## TaNi2Ge3 (P4/mmm)
HSE06 results
mean atomic volume: 14.3 Å³ per atom

## NOP (Cc), -1.5% biaxial strain in the (001) plane
HSE06 results
calculated band gap Eg: 6.76 eV

## Cu2LaMg (Fm-3m), +3.6% biaxial strain in the (111) plane
PBEsol results
remark: doubtful
ΔE vs. the undeformed cell: 10.66 meV per atom

## HfMgPtZn (F-43m), +0.75% biaxial strain in the (001) plane
MACE-MPA-0 (machine-learned potential) results
remark: without LO-TO splitting
ω_max(Γ): 257 1/cm